First-principles data

formula, symmetry, system, functional, formation energy from the elements [eV per atom]
Sn2Zn2AsP3, C2, -, DFT (r2SCAN), -0.27
HgY3Se2, P-3m1, -, r²SCAN+rVV10, -1.57
Tl2Pd2Sr, Pnma, -, DFT (r2SCAN), -0.46
Ni2Se, Cmcm, -, DFT (r2SCAN), -0.19
Ca7Pd8SnTe8O48, P-1, -, r²SCANh, -1.43
Mo8Zr7GaO32, C2, -, r²SCAN+U, -2.77
Ni2Ca3As3, Cmcm, -, DFT (r2SCAN), -0.95
SnIn4Se8, R3m, -, r²SCANh, -0.64
Mg7Bi16YO48, Fmmm, no spin, r²SCANh, -1.40
MgCa2AsN, P21/m, -, DFT (r2SCAN), -1.09
ZnHfO3, R3c, -, DFT (r2SCAN), -2.87
CuC2N3H2, P-1, -, r²SCAN+rVV10, 0.06